DFT results

cyclo[CH2CH2CH2CHCHCH](ads) on Pt(111) was studied in rev-vdW-DF2, where its total net Bader charge summed over the adsorbate atoms equals 0.14 e, its work-function difference between the surface with and without the adsorbate, one adsorbate per 1.29 nm² equals -0.94 eV and its upper end of the adsorbate's harmonic vibrational spectrum equals 2974 cm-1.
atomic I adsorbed on Si-terminated C54-TiSi2(111) precovered with 10.3 CH3 per nm² (surface cell area 1.36 nm²) was studied in rev-vdW-DF2 (remark: the surface itself rearranges; the layer rearranges into a higher form than its reference, and a lower one may exist; the layer has a lower arrangement that the search missed; may include a further rebuilding of the surface), where its total net Bader charge summed over the adsorbate atoms equals -0.47 e, its change in surface work function after adsorption equals 0.55 eV and its upper end of the adsorbate's harmonic vibrational spectrum equals 79 cm-1.
Within rev-vdW-DF2, PH adsorbed on the Al/Cu-terminated (001) surface of η2-CuAl, indexed with b < c < a is found to have a total net Bader charge summed over the adsorbate atoms of -1.23 e, a work-function difference between the surface with and without the adsorbate, one adsorbate per 1.23 nm² of -0.01 eV and an upper end of the adsorbate's harmonic vibrational spectrum of 2166 cm-1.
Within rev-vdW-DF2, Ru(dmbd)(CO) adsorbed on Al/Ru-terminated RuAl(110) (dmbd: 2,3-dimethylbutadiene) is found to have a total net Bader charge summed over the adsorbate atoms of -0.98 e, a work-function difference between the surface with and without the adsorbate, one adsorbate per 1.01 nm² of -0.79 eV and an upper end of the adsorbate's harmonic vibrational spectrum of 3107 cm-1.
Within rev-vdW-DF2, atomic N adsorbed on Ru(0001) precovered with 1.9 (Cp) per nm² (1.59 nm² cell) is found to have a total net Bader charge summed over the adsorbate atoms of -0.90 e, a change in surface work function after adsorption of 0.03 eV and an upper end of the adsorbate's harmonic vibrational spectrum of 537 cm-1.
Within rev-vdW-DF2, Ni(iPr-amd)2 adsorbed on Al/Ni-terminated NiAl(110) precovered with 2.4 CH3 per nm² (1.64 nm² cell, iPr-amd: N,N'-diisopropylacetamidinate) is found to have a total net Bader charge summed over the adsorbate atoms of -1.54 e and a change in surface work function after adsorption of -1.11 eV.
Within rev-vdW-DF2, Hf(cyclo[C(CH2)CHCHCHCH])(MeCp) adsorbed on Hf/N-terminated HfN(100) (remark: an adsorbate's ring lies on the surface, and has nearly left its metal) is found to have a total net Bader charge summed over the adsorbate atoms of -0.80 e, a work-function difference between the surface with and without the adsorbate, one adsorbate per 1.54 nm² of 0.11 eV and an upper end of the adsorbate's harmonic vibrational spectrum of 3147 cm-1.
AlEt3 adsorbed on fluorinated bixbyite Y2O3(111), with 3.1 bridging F per nm² (coverage 0.52 per nm², intact) was studied in r2SCAN+rVV10, where its q_ads (Bader, net) equals 0.03 e and its adsorbate-induced shift of the vacuum level equals 0.22 eV.
Within rev-vdW-DF2, AlH(CH3)2 on Al/Rh-terminated RhAl(110) with 3.0 preadsorbed CH2CHCH2 per nm² (surface cell area 1.01 nm²) is found to have a total net Bader charge summed over the adsorbate atoms of 0.26 e, a change in surface work function after adsorption of 0.27 eV and an upper end of the adsorbate's harmonic vibrational spectrum of 3033 cm-1.
Within r2SCAN+rVV10, pyridine adsorbed on Ge(111), with one H on each top Ge atom (intact molecule, surface coverage 0.80 nm^-2) is found to have a q_ads (Bader, net) of 0.00 e and an adsorbate-induced shift of the vacuum level of -0.30 eV.
Pt(MeCp)Me3 adsorbed on bare β-Si3N4(0001) (coverage 0.67 per nm², intact) was studied in r2SCAN+rVV10 (remark: partly dissociated, with a bond stretched by over 18%; the surface is metastable, as it has a lower form; at best metastable, as a reacted form is lower in r2SCAN+rVV10), where its q_ads (Bader, net) equals -0.11 e and its adsorbate-induced shift of the vacuum level equals -1.25 eV.
Within rev-vdW-DF2, SiHCl3 adsorbed on the Si-terminated Mo3Si(110) surface pre-covered by 8.9 Cl nm⁻² (surface cell area 1.35 nm²) is found to have a total net Bader charge summed over the adsorbate atoms of 0.01 e, a change in surface work function after adsorption of 0.07 eV and an upper end of the adsorbate's harmonic vibrational spectrum of 2233 cm-1.
W(NtBu)2(NMe2)2 adsorbed on fluorinated wurtzite ZnO(10-10), with 11.9 F per nm² (intact molecule, surface coverage 0.50 nm^-2) was studied in r2SCAN+rVV10 (remark: the surface is metastable, as it has a lower form; a bond of the surface opens), where its q_ads (Bader, net) equals 0.39 e and its adsorbate-induced shift of the vacuum level equals -1.72 eV.
atomic N adsorbed on Cu(100), with half a layer of Cl in fourfold hollows (c(2×2)) (coverage of 0.99 nm⁻²) was studied in r2SCAN+rVV10, where its q_ads (Bader, net) equals -1.17 e, its Φ(with adsorbate) − Φ(without adsorbate) equals 0.31 eV and its modulus of the adsorbate's Hirshfeld-projected spin magnetic moment equals 0.00 Bohr magnetons.
Ir(CH2CHCH2)(CH2CHCH)* on Ir(100) was studied in rev-vdW-DF2, where its total net Bader charge summed over the adsorbate atoms equals -0.04 e, its work-function difference between the surface with and without the adsorbate, one adsorbate per 1.19 nm² equals -1.21 eV and its upper end of the adsorbate's harmonic vibrational spectrum equals 3109 cm-1.
NH3 on CO-precovered Rh(111) (9.9 CO/nm²) (surface cell area 1.01 nm²) was studied in rev-vdW-DF2, where its total net Bader charge summed over the adsorbate atoms equals 0.28 e, its change in surface work function after adsorption equals -0.42 eV and its upper end of the adsorbate's harmonic vibrational spectrum equals 3381 cm-1.
the CH3 adsorbate on the Si termination of NiSi2(111) with an existing CH2CHCH2 adlayer (5.2 CH2CHCH2 nm⁻²) (surface cell area 1.15 nm²) was studied in rev-vdW-DF2 (remark: the surface itself rearranges; the layer has a lower arrangement that the search missed; the search may have missed a lower arrangement of the layer), where its total net Bader charge summed over the adsorbate atoms equals -0.62 e, its change in surface work function after adsorption equals 0.13 eV and its upper end of the adsorbate's harmonic vibrational spectrum equals 3054 cm-1.
Within rev-vdW-DF2, O-precovered (13.7 nm⁻²), Al-terminated θ-CuAl2(001) with adsorbed CH3NCH2 (surface cell area 1.46 nm²) (remark: the surface itself rearranges; the layer has a lower arrangement that the search missed; may include a further rebuilding of the surface) is found to have a total net Bader charge summed over the adsorbate atoms of -1.56 e, a change in surface work function after adsorption of -0.40 eV and an upper end of the adsorbate's harmonic vibrational spectrum of 3004 cm-1.
Within rev-vdW-DF2, HCOO adsorbed on Mo(321) precovered with 1.2 C6H6 per nm² (1.67 nm² cell) is found to have a total net Bader charge summed over the adsorbate atoms of -0.73 e, a change in surface work function after adsorption of -0.11 eV and an upper end of the adsorbate's harmonic vibrational spectrum of 2959 cm-1.
Within r2SCAN+rVV10, InMe3 adsorbed on GaN(10-10), with one F on each top Ga and one H on each top N (intact molecule, surface coverage 1.01 nm^-2) (remark: at best metastable, as a reacted form is lower in r2SCAN+rVV10) is found to have a q_ads (Bader, net) of 0.05 e and an adsorbate-induced shift of the vacuum level of -0.11 eV.
SiCl4 adsorbed on Si-terminated NbSi2(10-12) precovered with 6.5 CH3 per nm² (1.53 nm² cell) was studied in rev-vdW-DF2 (remark: the surface itself rearranges; may include a further rebuilding of the surface), where its total net Bader charge summed over the adsorbate atoms equals -0.01 e, its change in surface work function after adsorption equals -0.01 eV and its upper end of the adsorbate's harmonic vibrational spectrum equals 593 cm-1.
ethanethiol on the bare TiC(100) surface (intact molecule, surface coverage 0.82 nm^-2) was studied in r2SCAN+rVV10 (remark: at best metastable, as a reacted form is lower in r2SCAN+rVV10), where its q_ads (Bader, net) equals 0.00 e and its Φ(with adsorbate) − Φ(without adsorbate) equals -0.57 eV.
Within rev-vdW-DF2, Zr(CH2)(CH3) adsorbed on Al-terminated D023-ZrAl3(110) is found to have a total net Bader charge summed over the adsorbate atoms of -1.10 e, a work-function difference between the surface with and without the adsorbate, one adsorbate per 1.47 nm² of -0.48 eV and an upper end of the adsorbate's harmonic vibrational spectrum of 2990 cm-1.
Within r2SCAN+rVV10, MoO2Cl2 on an initially clean (110) surface of InAs (intact molecule, surface coverage 0.64 nm^-2) is found to have a q_ads (Bader, net) of -0.55 e and an adsorbate-induced shift of the vacuum level of 0.36 eV.